Within r²SCAN+rVV10, a free-standing (-101) film of 3 cation layers cut from monoclinic (P21/c) ZrO2 (bare) (remark: this method missed its lab check; the film left that phase as it relaxed, and what it became depends on the search) is found to have a change from the bulk in the spacing between cation layers 1 and 2 (counted from the surface, mean of both faces) of -14.9 %. Within CCSD(T)//ωB97X-D3(BJ), the protonolysis reaction MoOCl4(g) + HCOOH(g) → MoO(HCOO)Cl3(g) + HCl(g) (remark: the same calculation in ωB97M-V missed its lab check on activation energies; the saddle lies below the separated products; its basis overbinds saddles with such heavy atoms, so the barrier is probably too low) is found to have an activation enthalpy at 298 K (from separated reactants, singlet path) of -8.3 kJ/mol. Within PBEsol ΔSCF on r²SCAN+rVV10 geometries, a surface Hf atom (bonded to 6 O, and to Cl of the adsorbate; 1.3 Å below the adsorbate-free surface's top heavy atom) beside the adsorbed product of the step MoO2Cl2 → MoO2Cl* + Cl* on clean (-111)-oriented monoclinic HfO2 surface (adsorbed at an areal density of 0.76/nm²) (remark: its lab check passed, but had no case like this; the product may have lower forms; less sure for a transition metal in a compound) is found to have a core-level Hf 4f7/2 binding-energy shift (relative to the substrate's own line) of 0.09 eV. An isolated 1.8 nm thick (111) slab of cobalt metal (Co) in Fm-3m (9-monolayer film, J ∥ [1-21], 300 K) was studied in r²SCAN on rescaled PBEsol geometries (remark: not checked against measurements; a lower magnetic state may have been missed), where its ballistic conductance per width equals 25.3 G₀/nm, its ballistic conductance per cross-sectional area equals 1.07 ×10¹⁵ S/m², its ratio to the bulk's ballistic conductance per area equals 0.847, its ratio to the bulk's conductivity (at the same constant relaxation time) equals 0.858 and its share of the ballistic conductance in the majority spin channel equals 49 %. the reaction IrFCl(g) + e⁻ → IrCl⁺(g) + F(g) + 2e⁻ was studied in CCSD(T)//ωB97X-D3(BJ) (remark: not checked against measurements), where its thermochemical threshold energy at 0 K equals 13.72 eV. An O atom (bonded to 2 In and 1 Ga; 3.96 Å from the defect) at interstitial H (charge -1; as H on metal; nearest metals In at 1.8 Å, Zn at 2.0 Å, Zn at 2.5 Å, Ga at 3.2 Å and Zn at 3.2 Å) in amorphous InGaZnO4 cooled from the melt at 270 K/ps was studied in r2SCAN (remark: such values missed their lab check; a learned potential made the glass; usually not the lowest form at this charge; includes a lasting rearrangement of the glass), where its quadrupole coupling C_Q of ¹⁷O equals 5.58 MHz and its field-gradient asymmetry η equals 0.51. Within harmonic transition-state theory on rev-vdW-DF2, the reaction Mo(NH2)I4* → Mo(HI)(NH)I3* on Mo/N-terminated β-Mo2N(001) (remark: this method missed its lab check on barriers; the program warned about an electronic state; only an estimate, as no saddle converged) is found to have a log10 of the backward rate constant in s⁻¹ (300 °C) of 13.0. An In atom (bonded to 6 O; 3.49 Å from the defect) at interstitial H (charge +1; as a hydroxyl; nearest metals In at 2.3 Å, Ga at 2.6 Å, In at 2.6 Å, In at 2.7 Å and Ga at 2.9 Å) in non-crystalline In–Ga–Zn oxide with [In]:[Ga]:[Zn] = 2:2:1 was studied in r2SCAN (remark: not checked against measurements; a learned potential made the glass; without the cell's charged background, about 0.2 eV higher per unit of positive charge; with the core hole its sign may differ), where its initial-state In 1s binding-energy shift (relative to its element's mean in the defect-free film) equals -0.06 eV and its initial-state In 1s binding-energy shift (relative to the same atom without the defect) equals 0.00 eV. Within RPBE + dilute-defect thermodynamics, titanium disilicide (TiSi2) in Fddd (0.2 at.% excess Ti, axis setting a < b < c) (remark: the same calculation in r2SCAN missed its lab check on diffusion in compounds) is found to have an effective activation energy at 300 °C of diffusion by the Si vacancy, formation plus migration (along a) of 1.99 eV, an effective activation energy at 300 °C of diffusion by the Ti vacancy, formation plus migration (along a) of 7.41 eV, an effective activation energy at 300 °C of diffusion by the Si interstitial, formation plus migration (along a) of 3.14 eV and an effective activation energy at 300 °C of diffusion by the Ti interstitial, formation plus migration (along a) of 3.12 eV. Within optB88-vdW//rev-vdW-DF2, the surface reaction BHOC(CH3)(CHC(CH3)(O))_ads → acac_ads + BH_ads on Mo(110) (acac: acetylacetonate) (remark: the same calculation in rev-vdW-DF2 missed its lab check) is found to have an activation barrier from the adsorbed reactant of 0.96 eV. A Zn atom (bonded to 4 O; 2.39 Å from the defect) at interstitial H (charge -1; as a hydroxyl; nearest metals Zn at 2.4 Å, Zn at 2.5 Å, In at 2.6 Å, Zn at 2.7 Å and In at 2.9 Å) in amorphous ternary oxide containing indium and zinc in a mole ratio of 1 to 5 was studied in LAK on r²SCAN geometries (remark: such values missed their lab check; a learned potential made the glass; it may ionize in a larger cell; metals trap two of the electrons, and in HSE06 such forms are almost never as stable as charge +1), where its quadrupole coupling C_Q of ⁶⁷Zn equals 15.7 MHz. substitutional Zr_Hf defect at the (010) 180° domain wall of Pca2_1 Hf0.5Zr0.5O2 (with the tetragonal pattern kept and the polar layers in register, cations ordered in planes that alternate along c, at +1% biaxial strain across the polar axis, charge 0, defect at (0, 0, 0) of the non-polar parent's cell, one defect per 53 Å² of wall) was studied in r²SCAN+rVV10 (remark: not checked against measurements), where its binding energy to the wall (positive if they attract) equals 0.020 eV and its size of its energy difference between the two domains equals 0.000 eV.